Zn₃Ag₉Ba (C2/m) by r²SCAN -> plasma frequency 5.25 eV, rms Fermi velocity 7.55 ×10⁵ m/s, resistivity times mean free path 14.4 ×10⁻¹⁶ Ω m², lowest plasma frequency 5.06 eV, highest plasma frequency 5.49 eV, resistivity times mean free path along best axis 13.4 ×10⁻¹⁶ Ω m²
Bi₃Hf₄Te (Pmmn) by r2SCAN+rVV10 -> plasma frequency 3.64 eV, rms Fermi velocity 5.73 ×10⁵ m/s, resistivity times mean free path 22.0 ×10⁻¹⁶ Ω m², lowest plasma frequency 3.18 eV, highest plasma frequency 4.01 eV, resistivity times mean free path along best axis 18.7 ×10⁻¹⁶ Ω m²
NiAuZn6 (P4/mmm) by r²SCAN -> plasma frequency 7.53 eV, rms Fermi velocity 11.1 ×10⁵ m/s, resistivity times mean free path 9.97 ×10⁻¹⁶ Ω m², lowest plasma frequency 6.71 eV, highest plasma frequency 7.91 eV, resistivity times mean free path along best axis 9.17 ×10⁻¹⁶ Ω m²
BaLaAu3 (Cmcm) by r²SCAN -> plasma frequency 3.35 eV, rms Fermi velocity 4.89 ×10⁵ m/s, resistivity times mean free path 22.7 ×10⁻¹⁶ Ω m², lowest plasma frequency 2.39 eV, highest plasma frequency 4.05 eV, resistivity times mean free path along best axis 16.3 ×10⁻¹⁶ Ω m²
IrNi₂Sc (P4/mmm) by r²SCAN -> plasma frequency 4.83 eV, rms Fermi velocity 4.07 ×10⁵ m/s, resistivity times mean free path 9.32 ×10⁻¹⁶ Ω m², lowest plasma frequency 4.52 eV, highest plasma frequency 5.39 eV, resistivity times mean free path along best axis 7.69 ×10⁻¹⁶ Ω m²
Ga₄Cu₂Sr₃ (C2/m) by r²SCAN -> plasma frequency 3.85 eV, rms Fermi velocity 5.76 ×10⁵ m/s, resistivity times mean free path 21.3 ×10⁻¹⁶ Ω m², lowest plasma frequency 1.98 eV, highest plasma frequency 4.81 eV, resistivity times mean free path along best axis 14.2 ×10⁻¹⁶ Ω m²
ScZr2Cu3 (P4/mmm) by r²SCAN -> plasma frequency 3.76 eV, rms Fermi velocity 3.86 ×10⁵ m/s, resistivity times mean free path 14.6 ×10⁻¹⁶ Ω m², lowest plasma frequency 3.31 eV, highest plasma frequency 3.96 eV, resistivity times mean free path along best axis 13.7 ×10⁻¹⁶ Ω m²
SnGa₅Mg₆ (Immm) by r²SCAN -> plasma frequency 9.01 eV, rms Fermi velocity 13.4 ×10⁵ m/s, resistivity times mean free path 8.46 ×10⁻¹⁶ Ω m², lowest plasma frequency 8.17 eV, highest plasma frequency 9.45 eV, resistivity times mean free path along best axis 7.83 ×10⁻¹⁶ Ω m²
Sm3Ru2Ge4 (C2/m) by r²SCAN -> plasma frequency 2.70 eV, rms Fermi velocity 3.71 ×10⁵ m/s, resistivity times mean free path 26.4 ×10⁻¹⁶ Ω m², lowest plasma frequency 1.88 eV, highest plasma frequency 3.09 eV, resistivity times mean free path along best axis 20.8 ×10⁻¹⁶ Ω m²
CaIr2Sb2 (P4/nmm) by r²SCAN -> plasma frequency 3.71 eV, rms Fermi velocity 5.29 ×10⁵ m/s, resistivity times mean free path 19.9 ×10⁻¹⁶ Ω m², lowest plasma frequency 2.05 eV, highest plasma frequency 4.30 eV, resistivity times mean free path along best axis 15.0 ×10⁻¹⁶ Ω m²
Mg2Au2SbAs (Pm) by r²SCAN -> plasma frequency 2.51 eV, rms Fermi velocity 6.80 ×10⁵ m/s, resistivity times mean free path 55.1 ×10⁻¹⁶ Ω m², lowest plasma frequency 2.37 eV, highest plasma frequency 2.60 eV, resistivity times mean free path along best axis 51.1 ×10⁻¹⁶ Ω m²
IrRu₄Ti₅ (P4/mmm) by r²SCAN -> plasma frequency 3.91 eV, rms Fermi velocity 4.98 ×10⁵ m/s, resistivity times mean free path 16.8 ×10⁻¹⁶ Ω m², lowest plasma frequency 3.56 eV, highest plasma frequency 4.07 eV, resistivity times mean free path along best axis 15.2 ×10⁻¹⁶ Ω m²
Bi₄Y₅S (I4/m) by r2SCAN+rVV10 -> plasma frequency 2.97 eV, rms Fermi velocity 6.48 ×10⁵ m/s, resistivity times mean free path 36.6 ×10⁻¹⁶ Ω m², lowest plasma frequency 2.91 eV, highest plasma frequency 3.08 eV, resistivity times mean free path along best axis 34.3 ×10⁻¹⁶ Ω m²
ZrPu₂K₃S₆ (C2/m) by r2SCAN+rVV10 -> plasma frequency 0.68 eV, rms Fermi velocity 1.20 ×10⁵ m/s, resistivity times mean free path 152 ×10⁻¹⁶ Ω m², lowest plasma frequency 0.40 eV, highest plasma frequency 0.80 eV, resistivity times mean free path along best axis 107 ×10⁻¹⁶ Ω m²
Ca2Co2Ir3B4 (Fmmm) by r²SCAN -> plasma frequency 3.26 eV, rms Fermi velocity 3.36 ×10⁵ m/s, resistivity times mean free path 17.4 ×10⁻¹⁶ Ω m², lowest plasma frequency 3.04 eV, highest plasma frequency 3.58 eV, resistivity times mean free path along best axis 15.1 ×10⁻¹⁶ Ω m²
In₆AuLa (P4/mmm) by r²SCAN -> plasma frequency 4.03 eV, rms Fermi velocity 7.50 ×10⁵ m/s, resistivity times mean free path 24.8 ×10⁻¹⁶ Ω m², lowest plasma frequency 3.10 eV, highest plasma frequency 4.42 eV, resistivity times mean free path along best axis 21.2 ×10⁻¹⁶ Ω m²
Pt₃SrGe₂ (P6/mmm) by r²SCAN -> plasma frequency 5.66 eV, rms Fermi velocity 5.68 ×10⁵ m/s, resistivity times mean free path 10.7 ×10⁻¹⁶ Ω m², lowest plasma frequency 4.30 eV, highest plasma frequency 7.68 eV, resistivity times mean free path along best axis 6.83 ×10⁻¹⁶ Ω m²
Fe3Pt7 (C2/m) by r²SCAN -> plasma frequency 3.64 eV, rms Fermi velocity 3.69 ×10⁵ m/s, resistivity times mean free path 17.5 ×10⁻¹⁶ Ω m², lowest plasma frequency 3.36 eV, highest plasma frequency 4.05 eV, resistivity times mean free path along best axis 15.6 ×10⁻¹⁶ Ω m²
ZnPdMgSr (R3m) by r²SCAN -> plasma frequency 5.33 eV, rms Fermi velocity 7.21 ×10⁵ m/s, resistivity times mean free path 13.6 ×10⁻¹⁶ Ω m², lowest plasma frequency 3.57 eV, highest plasma frequency 6.01 eV, resistivity times mean free path along best axis 11.2 ×10⁻¹⁶ Ω m²
AlPdTi₂ (Cmmm) by r²SCAN -> plasma frequency 3.58 eV, rms Fermi velocity 3.51 ×10⁵ m/s, resistivity times mean free path 14.5 ×10⁻¹⁶ Ω m², lowest plasma frequency 2.73 eV, highest plasma frequency 4.51 eV, resistivity times mean free path along best axis 9.83 ×10⁻¹⁶ Ω m²
NbTiZr (Pm) by r²SCAN -> plasma frequency 2.97 eV, rms Fermi velocity 2.38 ×10⁵ m/s, resistivity times mean free path 14.5 ×10⁻¹⁶ Ω m², lowest plasma frequency 2.08 eV, highest plasma frequency 3.68 eV, resistivity times mean free path along best axis 9.93 ×10⁻¹⁶ Ω m²
Nb₃Ti₃Si₂ (R32) by r²SCAN -> plasma frequency 3.43 eV, rms Fermi velocity 2.43 ×10⁵ m/s, resistivity times mean free path 10.9 ×10⁻¹⁶ Ω m², lowest plasma frequency 3.35 eV, highest plasma frequency 3.59 eV, resistivity times mean free path along best axis 9.95 ×10⁻¹⁶ Ω m²
Sn₂InMg₂Sr (P3̄m1) by r²SCAN -> plasma frequency 4.24 eV, rms Fermi velocity 7.02 ×10⁵ m/s, resistivity times mean free path 20.6 ×10⁻¹⁶ Ω m², lowest plasma frequency 2.56 eV, highest plasma frequency 4.87 eV, resistivity times mean free path along best axis 16.1 ×10⁻¹⁶ Ω m²
Pd₇Ni₅ (C2/m) by r²SCAN -> plasma frequency 5.40 eV, rms Fermi velocity 4.39 ×10⁵ m/s, resistivity times mean free path 9.83 ×10⁻¹⁶ Ω m², lowest plasma frequency 4.96 eV, highest plasma frequency 6.13 eV, resistivity times mean free path along best axis 7.17 ×10⁻¹⁶ Ω m²